{"formula": "GaN", "case": "In-Ca pair (In_Ga–Ca_Ga), charge 0, spin 1/2, about C1 symmetry, nucleus: Ga with 4 N at 1.93 to 1.96 Å, 1.96 Å from the atom with the most spin", "xc": "hybrid DFT (HSE06)", "remark": "the isotropic part lacks core polarization", "⁶⁹Ga isotropic hyperfine coupling [MHz]": -95.4, "Ga-69 dipolar hyperfine constant A_dip (A∥ = A_iso + 2A_dip) [MHz]": 1.26}
{"formula": "monoclinic Ga2O3", "case": "Li-C pair (Li_i–C_O), charge 0, spin 1/2, on the O site with 4 Ga at a mean 2.01 Å, about C1 symmetry, nucleus: Ga with 5 O at 1.89 to 2.14 Å, 1 C at 2.00 Å and 1 Li at 2.27 Å, 2.0 Å from the atom with the most spin", "xc": "PBEsol on HSE06 geometries", "remark": "this charge is never the stable one; the isotropic part lacks core polarization", "⁶⁹Ga isotropic hyperfine coupling [MHz]": -113, "Ga-69 dipolar hyperfine constant A_dip (A∥ = A_iso + 2A_dip) [MHz]": 2.50}
{"formula": "wurtzite AlN", "sg": "P63mc", "case": "Ga on Al's site next to a vacancy of N, charge -2, spin 1/2, about Cs symmetry, nucleus: Ga with 3 N at 2.03 to 2.06 Å, part of the defect, 2.75 Å from the atom with the most spin", "xc": "PBEsol on HSE06 geometries", "remark": "the isotropic part lacks core polarization", "⁶⁹Ga isotropic hyperfine coupling [MHz]": -99.3, "Ga-69 dipolar hyperfine constant A_dip (A∥ = A_iso + 2A_dip) [MHz]": -5.91}
{"formula": "GaAs", "case": "Ir at an interstitial site (Ir_i), charge +2, spin 1/2, about Cs symmetry, nucleus: Ga with 4 As at 2.44 to 2.47 Å, 4.1 Å from the atom with the most spin, mean of 2 alike", "xc": "PBEsol on HSE06 geometries", "remark": "the isotropic part lacks core polarization", "⁶⁹Ga isotropic hyperfine coupling [MHz]": 97.9, "Ga-69 dipolar hyperfine constant A_dip (A∥ = A_iso + 2A_dip) [MHz]": 6.25}